Relaxed structures from a DFT study of these cases:
- bis(ethylcyclopentadienyl)ruthenium adsorbed on a full inhibitor layer of (dimethylamino)trimethylsilane (bound by SiMe3(NMe2) + H* → SiC3H9* + C2H7N; 2.8 per nm²) on wurtzite CoO(0001) with 5.7 bridging OH per nm² (a model of cobalt's native oxide)
- the reaction Ru(EtCp)2 → C14H17Ru* + H* (by C-H scission, and then H2O leaves to the gas; Ru(EtCp)2 = bis(ethylcyclopentadienyl)ruthenium) at a full inhibitor layer of (dimethylamino)trimethylsilane (bound by SiMe3(NMe2) + H* → SiC3H9* + C2H7N; 2.8 per nm²) on wurtzite CoO(0001) with 5.7 bridging OH per nm² (a model of cobalt's native oxide)
- the reaction O-H* + Ru(EtCp)2 → O-Ru(EtCp)* + EtCpH (Ru(EtCp)2 = bis(ethylcyclopentadienyl)ruthenium) at a full inhibitor layer of (dimethylamino)trimethylsilane (bound by SiMe3(NMe2) + H* → SiC3H9* + C2H7N; 2.8 per nm²) on wurtzite CoO(0001) with 5.7 bridging OH per nm² (a model of cobalt's native oxide)
- the reaction O-[C3H9Si]* + Ru(EtCp)2 → O-Ru(EtCp)* + [C3H9Si]EtCp (Ru(EtCp)2 = bis(ethylcyclopentadienyl)ruthenium) at a full inhibitor layer of (dimethylamino)trimethylsilane (bound by SiMe3(NMe2) + H* → SiC3H9* + C2H7N; 2.8 per nm²) on wurtzite CoO(0001) with 5.7 bridging OH per nm² (a model of cobalt's native oxide)
- bis(ethylcyclopentadienyl)ruthenium adsorbed on a full inhibitor layer of (dimethylamino)trimethylsilane (bound by SiMe3(NMe2) + H* → SiC3H9* + C2H7N; 2.8 per nm²), less one molecule per cell, on wurtzite CoO(0001) with 5.7 bridging OH per nm² (a model of cobalt's native oxide)
- the reaction Ru(EtCp)2 → C14H17Ru* + H* (by C-H scission, and then H2O leaves to the gas; Ru(EtCp)2 = bis(ethylcyclopentadienyl)ruthenium) at a full inhibitor layer of (dimethylamino)trimethylsilane (bound by SiMe3(NMe2) + H* → SiC3H9* + C2H7N; 2.8 per nm²), less one molecule per cell, on wurtzite CoO(0001) with 5.7 bridging OH per nm² (a model of cobalt's native oxide)
- the reaction O-H* + Ru(EtCp)2 → O-Ru(EtCp)* + EtCpH (Ru(EtCp)2 = bis(ethylcyclopentadienyl)ruthenium) at a full inhibitor layer of (dimethylamino)trimethylsilane (bound by SiMe3(NMe2) + H* → SiC3H9* + C2H7N; 2.8 per nm²), less one molecule per cell, on wurtzite CoO(0001) with 5.7 bridging OH per nm² (a model of cobalt's native oxide)
- the reaction O-[C3H9Si]* + Ru(EtCp)2 → O-Ru(EtCp)* + [C3H9Si]EtCp (Ru(EtCp)2 = bis(ethylcyclopentadienyl)ruthenium) at a full inhibitor layer of (dimethylamino)trimethylsilane (bound by SiMe3(NMe2) + H* → SiC3H9* + C2H7N; 2.8 per nm²), less one molecule per cell, on wurtzite CoO(0001) with 5.7 bridging OH per nm² (a model of cobalt's native oxide)

They can include metastable forms and reference structures, such as a clean host or a free molecule. Learned potentials proposed many of the starting structures, and made any amorphous part.

A slab (C12Co48H48O56Si4), relaxed in r2SCAN+rVV10 with the first 40 atoms held:
168
Lattice="12.7368 0 0 -6.3684 11.0304 0 0 0 25" pbc="T T F"
H 1.754 0.906 6.001
H 8.122 0.905 6.001
H 0.161 3.662 6
H 6.529 3.664 6.001
H -1.429 6.42 6.001
H 4.937 6.42 6.001
H -3.023 9.176 6.001
H 3.343 9.177 6.001
O 1.616 0.841 6.953
O 7.983 0.842 6.953
O 4.662 0.851 7.036
O 11.029 0.853 7.035
O 0.023 3.599 6.952
O 3.07 3.609 7.035
O 6.391 3.6 6.953
O 9.437 3.61 7.036
O -1.568 6.356 6.953
O 1.477 6.366 7.035
O 4.799 6.357 6.953
O 7.845 6.368 7.035
O -3.161 9.113 6.953
O -0.115 9.124 7.035
O 3.206 9.114 6.953
O 6.253 9.125 7.036
Co -0.131 1.685 7.573
Co 6.237 1.686 7.574
Co -1.722 4.443 7.574
Co 4.645 4.444 7.574
Co -3.314 7.199 7.574
Co 3.053 7.201 7.574
Co -4.906 9.958 7.574
Co 1.461 9.959 7.574
Co 3.227 1.888 7.74
Co 9.595 1.89 7.74
Co 1.635 4.645 7.739
Co 8.002 4.647 7.74
Co 0.044 7.403 7.741
Co 6.411 7.405 7.739
Co -1.549 10.16 7.74
Co 4.818 10.162 7.739
O -0.052 1.821 9.517
O 6.316 1.821 9.518
O -1.638 4.583 9.514
O 4.73 4.582 9.514
O -3.236 7.336 9.518
O 3.132 7.336 9.518
O -4.822 10.098 9.514
O 1.546 10.097 9.514
O 3.222 1.862 9.702
O 9.59 1.864 9.701
O 1.62 4.619 9.702
O 7.988 4.62 9.702
O 0.038 7.378 9.702
O 6.406 7.379 9.701
O -1.564 10.134 9.703
O 4.803 10.135 9.702
Co 1.568 0.92 10.106
Co 7.936 0.92 10.106
Co -0.028 3.673 10.122
Co 6.341 3.673 10.122
Co -1.616 6.435 10.106
Co 4.753 6.435 10.106
Co -3.212 9.188 10.122
Co 3.156 9.188 10.122
Co 4.788 0.935 10.419
Co 11.156 0.936 10.419
Co 3.196 3.698 10.41
Co 9.564 3.7 10.41
Co 1.604 6.45 10.419
Co 7.972 6.451 10.419
Co 0.012 9.214 10.411
Co 6.38 9.215 10.41
O 7.95 0.85 12.026
O 1.581 0.852 12.025
O -0.034 3.587 12.042
O 6.336 3.584 12.042
O -1.604 6.368 12.026
O 4.766 6.365 12.025
O -3.218 9.101 12.042
O 3.152 9.1 12.042
O 4.769 0.897 12.41
O 11.137 0.898 12.41
O 3.189 3.682 12.385
O 9.556 3.684 12.385
O 1.585 6.413 12.409
O 7.952 6.413 12.411
O 0.005 9.197 12.386
O 6.372 9.199 12.384
Co 0.065 1.805 12.737
Co 6.434 1.803 12.737
Co -1.526 4.596 12.725
Co 4.844 4.594 12.725
Co -3.12 7.32 12.738
Co 3.25 7.319 12.737
Co -4.71 10.111 12.725
Co 1.66 10.109 12.726
Co 3.06 1.767 13.024
Co 9.427 1.768 13.022
Co 1.446 4.52 13.04
Co 7.813 4.52 13.041
Co -0.124 7.282 13.025
Co 6.243 7.283 13.022
Co -1.739 10.035 13.041
Co 4.629 10.035 13.041
O 1.431 2.62 14.062
O 7.801 2.619 14.063
O -1.753 8.135 14.063
O 4.617 8.134 14.062
O -0.221 5.334 14.183
O 6.148 5.329 14.184
O -3.405 10.849 14.183
O 2.964 10.845 14.183
H 1.341 2.49 15.009
H 7.712 2.485 15.009
H -1.843 8.004 15.01
H 4.527 8 15.009
H -0.958 2.487 15.261
H 5.418 2.481 15.272
H 3.919 3.406 15.339
H 10.283 3.417 15.343
H -4.139 8.001 15.269
H 2.23 7.997 15.269
H 0.732 8.925 15.341
H 7.1 8.929 15.338
Si -0.524 4.92 15.74
Si 5.841 4.918 15.741
Si -3.711 10.437 15.74
Si 2.658 10.432 15.741
C -1.466 3.293 15.802
C 4.904 3.287 15.805
C -4.65 8.808 15.804
C 1.719 8.804 15.804
H 0.629 0.816 16.07
H 6.998 0.812 16.069
H -2.551 6.33 16.077
H 3.811 6.327 16.064
H 1.85 4.244 16.198
H 8.204 4.218 16.23
H -1.342 9.748 16.214
H 5.024 9.737 16.221
C 1.571 0.667 16.605
C 7.94 0.663 16.605
C -1.607 6.182 16.608
C 4.751 6.178 16.602
H 2.078 1.631 16.717
H 8.446 1.627 16.718
C 1.076 4.82 16.71
C 7.438 4.827 16.716
H -1.1 7.146 16.718
H 5.257 7.141 16.718
C -2.112 10.34 16.714
C 4.257 10.338 16.715
H 4.664 0.316 16.85
H 11.037 0.313 16.84
H -1.622 2.96 16.834
H 4.742 2.96 16.837
H 7.854 5.832 16.832
H -4.812 8.479 16.835
H 1.558 8.474 16.836
H 1.476 5.826 16.865
H 1.315 0.321 17.61
H 7.683 0.316 17.61
H -1.859 5.836 17.615
H 4.491 5.83 17.607
H 0.923 4.373 17.697
H 7.275 4.421 17.719
H -2.271 9.913 17.708
H 4.095 9.922 17.713

A slab (C26Co48H66O56RuSi4), relaxed in r2SCAN+rVV10 with the first 40 atoms held:
201
Lattice="12.7368 0 0 -6.3684 11.0304 0 0 0 30" pbc="T T F"
H 1.754 0.906 6
H 8.122 0.905 6.001
H 0.161 3.662 6
H 6.529 3.664 6.001
H -1.429 6.42 6.001
H 4.937 6.42 6
H -3.023 9.176 6.001
H 3.343 9.177 6.001
O 1.616 0.841 6.953
O 7.983 0.842 6.953
O 4.662 0.851 7.036
O 11.029 0.853 7.035
O 0.023 3.599 6.952
O 3.07 3.609 7.035
O 6.391 3.6 6.953
O 9.437 3.61 7.036
O -1.568 6.356 6.953
O 1.477 6.366 7.035
O 4.799 6.357 6.953
O 7.845 6.368 7.035
O -3.161 9.113 6.953
O -0.115 9.124 7.035
O 3.206 9.114 6.953
O 6.253 9.125 7.036
Co -0.131 1.685 7.573
Co 6.237 1.686 7.574
Co -1.722 4.443 7.574
Co 4.645 4.444 7.575
Co -3.314 7.199 7.574
Co 3.053 7.201 7.575
Co -4.906 9.958 7.574
Co 1.461 9.959 7.574
Co 3.227 1.888 7.74
Co 9.595 1.89 7.74
Co 1.635 4.645 7.739
Co 8.002 4.647 7.74
Co 0.044 7.403 7.741
Co 6.411 7.405 7.74
Co -1.549 10.16 7.74
Co 4.818 10.162 7.739
O -0.031 1.827 9.509
O 6.258 1.863 9.522
O -1.598 4.583 9.504
O 4.75 4.599 9.526
O -3.23 7.303 9.514
O 3.125 7.387 9.525
O -4.81 10.088 9.507
O 1.519 10.172 9.52
O 9.564 1.796 9.694
O 3.175 1.894 9.694
O 7.965 4.579 9.727
O 1.633 4.653 9.698
O 6.391 7.341 9.688
O 0.024 7.408 9.708
O -1.565 10.131 9.687
O 4.807 10.081 9.703
Co 1.566 0.901 10.132
Co 0.01 3.677 10.125
Co -1.605 6.429 10.132
Co 4.723 6.444 10.14
Co -3.198 9.168 10.093
Co 3.099 9.238 10.145
Co 7.846 0.974 10.185
Co 11.178 0.904 10.336
Co 6.298 3.661 10.253
Co 9.596 3.657 10.292
Co 4.737 0.936 10.39
Co 3.207 3.731 10.415
Co 7.964 6.445 10.395
Co 1.598 6.482 10.41
Co 6.408 9.17 10.377
Co 0.015 9.252 10.429
O 0.054 3.562 12.035
O -1.591 6.306 12.05
O -3.178 9.022 11.993
O 1.593 0.773 12.052
O 7.77 1.151 12.102
O 4.688 6.441 12.056
O 3.009 9.317 12.084
O 6.316 3.625 12.214
O 4.63 0.859 12.332
O 11.234 0.852 12.328
O 9.712 3.589 12.288
O 6.467 9.119 12.346
O 3.224 3.759 12.385
O 7.92 6.411 12.395
O 1.567 6.453 12.403
O 0.046 9.287 12.402
Co 8.018 4.477 12.614
Co 3.168 7.469 12.696
Co 9.525 1.733 12.8
Co 0.125 1.798 12.764
Co -1.415 4.553 12.797
Co -3.116 7.276 12.751
Co -4.627 10.033 12.776
Co 4.737 9.99 12.795
Co 3.041 1.83 12.903
Co 4.847 4.706 12.875
Co -0.113 7.343 12.945
Co 1.577 10.391 12.858
Co -1.756 10.001 13.046
Co 6.183 1.827 13.086
Co 1.486 4.54 13.071
Co 6.217 7.266 13.104
O -1.694 8.065 14.028
O 4.522 8.284 13.957
O 1.506 2.588 14.061
O 9.056 0.462 14.225
O -0.143 5.209 14.226
O -3.37 10.484 14.282
O 5.759 5.705 14.501
O 7.855 4.147 14.618
H 7.069 4.77 14.71
H 7.465 3.265 14.753
H 4.415 8.307 14.91
C 5.75 1.377 15.047
H 1.49 2.501 15.017
H -1.717 8.107 14.988
H 5.504 10.14 14.95
H 5.975 0.294 15.06
H 4.65 1.424 15.093
H 11.952 0.825 15.311
H 6.922 8.783 15.269
H 2.961 4.87 15.372
H -4.425 7.699 15.354
H 2.345 8.947 15.534
H -2.722 6.344 15.589
C 5.135 10.908 15.631
Si 9.655 0.167 15.719
H 3.974 3.471 15.724
H 9.885 4.614 15.758
Si -0.467 5.282 15.837
C -4.893 8.576 15.816
Si -3.69 10.023 15.822
Si 5.176 5.676 16.049
C 3.729 4.482 16.056
C -2.302 5.486 16.116
H 0.306 7.646 16.089
H -0.421 2.833 16.249
H 1.21 10.065 16.247
H 1.096 0.854 16.291
C 6.329 2.01 16.326
H 7.414 1.953 16.296
H 6.084 3.072 16.334
H 3.477 7.505 16.349
C 2.256 9.748 16.274
H 9.56 2.569 16.386
H -1.249 9.801 16.405
H 1.559 6.5 16.555
C 0.485 6.697 16.599
H 5.542 10.68 16.621
C 0.027 3.709 16.725
C 2.001 0.463 16.751
H 2.759 1.25 16.752
H 1.109 3.568 16.767
H 7.452 4.877 16.842
C 4.443 7.239 16.771
H 5.105 8.108 16.758
H -2.133 8.313 16.819
H 7.57 8.288 16.836
C -2.195 9.405 16.779
C 9.613 1.615 16.918
H 3.27 4.425 17.047
H -2.528 5.601 17.181
C 6.534 5.269 17.279
H 2.466 9.331 17.26
H 10.556 1.617 17.471
C 5.862 1.448 17.646
H 8.804 1.601 17.651
H 0.221 6.838 17.651
H 1.775 0.232 17.796
H -0.336 3.731 17.757
H 6.796 6.175 17.833
H 4.257 7.011 17.827
H -2.274 9.741 17.816
H 6.185 4.529 18.004
H 4.047 2.677 18.086
H 0.933 10.828 18.114
C 6.418 0.349 18.381
C 4.695 1.862 18.367
H 8.407 4.106 19.167
C 5.579 0.06 19.5
C 4.505 1.002 19.49
H 10.099 2.142 19.603
Ru 6.383 2.048 19.75
H 2.607 10.939 19.742
C 7.877 3.635 19.982
H 3.696 1.054 20.202
H 6.061 4.927 20.236
H -0.643 10.297 20.217
C 9.648 1.802 20.537
C 6.637 4.068 20.544
H 4.224 10.882 20.469
C 9.592 0.28 20.562
C 8.323 2.479 20.699
H 10.309 2.153 21.339
H 2.79 10.943 21.494
C 6.305 3.179 21.608
C 7.339 2.198 21.7
H 5.427 3.236 22.232
H 7.376 1.389 22.413

A slab (C26Co48H66O56RuSi4), relaxed in r2SCAN+rVV10 with the first 40 atoms held:
201
Lattice="12.7368 0 0 -6.3684 11.0304 0 0 0 30" pbc="T T F"
H 1.754 0.906 6
H 8.122 0.905 6.001
H 0.161 3.662 6
H 6.529 3.664 6.001
H -1.429 6.42 6.001
H 4.937 6.42 6
H -3.023 9.176 6.001
H 3.343 9.177 6.001
O 1.616 0.841 6.953
O 7.983 0.842 6.953
O 4.662 0.851 7.036
O 11.029 0.853 7.035
O 0.023 3.599 6.952
O 3.07 3.609 7.035
O 6.391 3.6 6.953
O 9.437 3.61 7.036
O -1.568 6.356 6.953
O 1.477 6.366 7.035
O 4.799 6.357 6.953
O 7.845 6.368 7.035
O -3.161 9.113 6.953
O -0.115 9.124 7.035
O 3.206 9.114 6.953
O 6.253 9.125 7.036
Co -0.131 1.685 7.573
Co 6.237 1.686 7.574
Co -1.722 4.443 7.574
Co 4.645 4.444 7.575
Co -3.314 7.199 7.574
Co 3.053 7.201 7.575
Co -4.906 9.958 7.574
Co 1.461 9.959 7.574
Co 3.227 1.888 7.74
Co 9.595 1.89 7.74
Co 1.635 4.645 7.739
Co 8.002 4.647 7.74
Co 0.044 7.403 7.741
Co 6.411 7.405 7.74
Co -1.549 10.16 7.74
Co 4.818 10.162 7.739
O -0.004 1.853 9.495
O 6.277 1.868 9.535
O -1.619 4.572 9.512
O 4.771 4.578 9.537
O -3.238 7.308 9.516
O 3.122 7.349 9.517
O -4.826 10.097 9.51
O 1.509 10.171 9.516
O 9.542 1.808 9.7
O 3.192 1.894 9.692
O 1.644 4.642 9.702
O 7.955 4.584 9.736
O 0.017 7.386 9.71
O 6.378 7.363 9.688
O -1.577 10.13 9.684
O 4.801 10.089 9.682
Co 1.579 0.911 10.129
Co 0.007 3.692 10.128
Co -1.621 6.42 10.134
Co 4.729 6.429 10.137
Co -3.215 9.175 10.091
Co 3.106 9.215 10.079
Co 7.843 0.961 10.219
Co 11.189 0.92 10.273
Co 6.31 3.651 10.312
Co 9.576 3.663 10.325
Co 4.751 0.937 10.391
Co 3.219 3.723 10.426
Co 1.596 6.466 10.419
Co 7.944 6.452 10.39
Co 0.002 9.237 10.402
Co 6.386 9.191 10.394
O 1.621 0.815 12.047
O 0.037 3.59 12.04
O -3.202 9.047 11.995
O 3.037 9.213 11.989
O -1.64 6.29 12.056
O 4.698 6.422 12.054
O 11.289 0.892 12.234
O 7.781 1.056 12.163
O 4.665 0.862 12.329
O 6.357 3.606 12.292
O 9.657 3.566 12.334
O 3.231 3.746 12.397
O 1.548 6.433 12.417
O 7.873 6.46 12.386
O 0.011 9.24 12.375
O 6.416 9.186 12.359
Co 9.544 1.667 12.713
Co 8.015 4.536 12.703
Co -3.152 7.296 12.733
Co 3.171 7.434 12.703
Co 0.141 1.823 12.754
Co -1.455 4.539 12.806
Co -4.655 10.071 12.752
Co 1.601 10.243 12.777
Co 4.854 4.694 12.884
Co -0.145 7.315 12.933
Co 4.669 10.07 12.877
Co 3.077 1.816 12.952
Co -1.763 10.012 13.034
Co 1.485 4.532 13.075
Co 6.172 7.333 13.086
Co 6.215 1.792 13.156
O 9.455 0.004 14
O -1.727 8.065 14.018
O 4.505 8.325 13.952
O 1.496 2.601 14.071
O -0.192 5.182 14.253
O -3.375 10.569 14.262
O 5.622 5.756 14.539
O 7.846 4.599 14.717
H 6.958 5.101 14.753
H 4.422 8.347 14.906
H 1.463 2.553 15.03
H -1.748 8.122 14.976
H 5.747 0.26 15.145
C 5.694 1.361 15.084
H 4.609 1.565 15.107
H 6.872 8.99 15.113
H 10.566 2.633 15.226
H 8.495 5.114 15.212
H 12.209 0.335 15.314
H 8.805 2.684 15.334
H 2.876 4.78 15.29
H 8.196 7.835 15.319
H -2.731 6.296 15.501
Si 9.752 0.362 15.577
C -5.004 8.738 15.738
C 9.696 2.218 15.751
H 3.938 3.453 15.769
H 0.466 7.71 15.82
Si -3.714 10.111 15.798
Si -0.438 5.374 15.861
C 3.611 4.458 16.041
Si 4.987 5.72 16.062
H 3.323 7.633 16.143
C 5.137 10.977 16.061
H 6.365 3.051 16.222
H 9.976 4.656 16.218
C -2.265 5.627 16.232
H 5.341 9.917 16.185
H 1.213 10.387 16.15
C 6.349 1.968 16.333
H 1.252 1.073 16.38
H 7.392 1.67 16.37
H -1.299 9.687 16.404
H -0.415 2.959 16.482
H 1.597 6.572 16.547
C 0.543 6.84 16.48
C 2.185 10.454 16.644
C 4.18 7.282 16.72
H -2.3 8.258 16.746
H 7.365 8.486 16.737
C 2.097 0.544 16.817
H 9.776 2.524 16.799
C -2.277 9.351 16.75
H 2.539 9.44 16.835
H 2.932 1.243 16.931
H 1.136 3.704 16.882
C 0.058 3.867 16.861
H 4.889 8.101 16.862
H 11.749 0.435 17.01
H 3.088 4.405 16.997
H -2.415 6.052 17.229
H 7.079 6.261 17.218
H 6.859 4.511 17.333
C 6.337 5.465 17.341
H 0.22 7.155 17.477
H 2.039 10.942 17.608
C 5.739 1.642 17.675
H 3.795 7.039 17.716
H 1.802 0.233 17.823
H -2.352 9.653 17.797
H -0.269 3.988 17.899
H 0.078 10.594 18.13
H 4.572 3.482 18.171
H 5.902 5.585 18.337
C 5.886 0.431 18.431
C 4.871 2.486 18.445
H 9.924 1.098 18.635
H 8.926 3.634 18.679
C 5.102 0.521 19.621
C 4.47 1.799 19.63
C 8.475 3.243 19.579
C 9.824 1.018 19.721
Ru 6.624 2.078 19.667
H 3.949 9.939 19.673
H 2.214 10.277 19.791
H 10.789 1.343 20.132
C 3.204 10.6 20.119
C 8.771 1.976 20.178
H 7.127 4.908 20.226
H 3.799 2.174 20.388
C 7.525 3.922 20.401
H -1.377 10.781 20.368
H 3.253 10.475 21.202
C 7.985 1.879 21.37
C 7.223 3.077 21.509
H 7.987 1.05 22.06
H 6.55 3.309 22.319

A slab (C12Co48H48O56Si4), relaxed in r2SCAN+rVV10 with the first 40 atoms held:
168
Lattice="12.7368 0 0 -6.3684 11.0304 0 0 0 25" pbc="T T F"
H 1.754 0.906 6.001
H 8.122 0.905 6.001
H 0.161 3.662 6
H 6.529 3.664 6.001
H -1.429 6.42 6.001
H 4.937 6.42 6.001
H -3.023 9.176 6.001
H 3.343 9.177 6.001
O 1.616 0.841 6.953
O 7.983 0.842 6.953
O 4.662 0.851 7.036
O 11.029 0.853 7.035
O 0.023 3.599 6.952
O 3.07 3.609 7.035
O 6.391 3.6 6.953
O 9.437 3.61 7.036
O -1.568 6.356 6.953
O 1.477 6.366 7.035
O 4.799 6.357 6.953
O 7.845 6.368 7.035
O -3.161 9.113 6.953
O -0.115 9.124 7.035
O 3.206 9.114 6.953
O 6.253 9.125 7.036
Co -0.131 1.685 7.573
Co 6.237 1.686 7.574
Co -1.722 4.443 7.574
Co 4.645 4.444 7.574
Co -3.314 7.199 7.574
Co 3.053 7.201 7.574
Co -4.906 9.958 7.574
Co 1.461 9.959 7.574
Co 3.227 1.888 7.74
Co 9.595 1.89 7.74
Co 1.635 4.645 7.739
Co 8.002 4.647 7.74
Co 0.044 7.403 7.741
Co 6.411 7.405 7.739
Co -1.549 10.16 7.74
Co 4.818 10.162 7.739
O -0.02 1.871 9.509
O 6.296 1.868 9.522
O -1.645 4.581 9.515
O 4.76 4.57 9.54
O -3.226 7.326 9.511
O 3.103 7.357 9.516
O -4.827 10.087 9.525
O 1.52 10.136 9.52
O 9.569 1.809 9.695
O 3.169 1.883 9.689
O 1.619 4.616 9.711
O 7.978 4.594 9.703
O 0.002 7.375 9.7
O 6.343 7.381 9.677
O -1.61 10.107 9.698
O 4.794 10.092 9.69
Co 1.548 0.903 10.14
Co 7.891 0.938 10.138
Co 4.712 6.436 10.124
Co 3.121 9.202 10.128
Co -0.043 3.711 10.191
Co 6.346 3.69 10.245
Co -1.637 6.416 10.182
Co -3.243 9.147 10.183
Co 4.733 0.927 10.307
Co 11.2 0.912 10.309
Co 7.938 6.466 10.34
Co 3.203 3.711 10.427
Co 9.573 3.669 10.361
Co 1.577 6.455 10.407
Co -0.011 9.214 10.389
Co 6.376 9.194 10.42
O 4.641 6.404 12.037
O 1.58 0.831 12.06
O 7.812 0.997 12.107
O -0.111 3.663 12.109
O -1.638 6.31 12.08
O -3.25 9.007 12.101
O 3.064 9.206 12.05
O 6.481 3.66 12.245
O 4.646 0.852 12.319
O 11.273 0.855 12.283
O 9.557 3.518 12.328
O 7.808 6.514 12.262
O 3.218 3.7 12.401
O 1.541 6.443 12.392
O -0.001 9.247 12.354
O 6.369 9.19 12.395
Co 6.178 1.84 12.481
Co 9.549 1.654 12.72
Co 0.098 1.88 12.734
Co 3.164 7.411 12.745
Co 4.861 4.661 12.778
Co -4.704 10.082 12.775
Co 1.6 10.204 12.789
Co -3.172 7.241 12.933
Co -0.185 7.299 12.937
Co -1.607 4.579 13.042
Co 8.033 4.678 12.952
Co 6.184 7.3 13.049
Co -1.769 10 13.006
Co 4.654 10.046 12.989
Co 3.01 1.789 13.06
Co 1.442 4.559 13.052
O 9.36 0.033 14.079
O 1.445 2.656 14.085
O 9.487 5.457 14.11
O -1.679 8.174 14.098
O 4.503 8.235 14.06
O 6.015 5.547 14.215
O -3.38 10.867 14.183
O -0.108 5.289 14.299
H 1.329 2.613 15.038
H 4.417 8.152 15.013
H 9.432 5.549 15.063
H -1.66 8.12 15.056
H 11.915 1.351 15.265
H 5.717 2.697 15.278
H 9.33 2.908 15.333
H 1.887 7.333 15.293
H 4.097 3.378 15.399
H -3.9 8.141 15.511
H -0.822 10.489 15.526
Si 9.629 0.46 15.644
H 0.406 8.193 15.669
H 5.621 10.67 15.7
H 7.803 2.137 15.774
C 5.099 3.401 15.846
Si 5.79 5.147 15.783
Si -3.323 10.555 15.794
C 11.475 0.584 15.914
Si 0.106 5.703 15.864
H 7.418 9.091 15.932
C 8.879 2.138 15.971
C 1.018 7.336 15.962
H 3.625 6.36 16.079
C -4.252 8.962 16.144
H 2.113 4.28 16.322
H 8.129 4.568 16.423
C -1.524 10.435 16.366
H -2.172 6.624 16.471
H 1.209 1.021 16.553
C 4.555 6.269 16.642
H 2.785 1.828 16.682
H 7.782 6.287 16.69
H 2.996 9.269 16.73
H 1.475 10.158 16.744
C 2.259 0.88 16.808
C 1.136 4.437 16.788
H -2.051 4.892 16.801
C 7.374 5.275 16.766
C -1.501 5.838 16.826
H 4.971 7.27 16.804
H 5.013 3.024 16.87
H 0.628 3.47 16.857
H -1.312 9.507 16.906
C 2.557 10.261 16.853
H 5.087 0.231 17.04
H 11.7 0.852 16.951
H 9.023 2.442 17.012
H 1.385 7.528 16.974
H -4.158 8.653 17.189
H 4.299 5.871 17.629
H 1.32 4.774 17.812
H 7.192 5.074 17.826
H 2.305 0.625 17.872
H -1.283 6.054 17.877
H 2.759 10.59 17.876
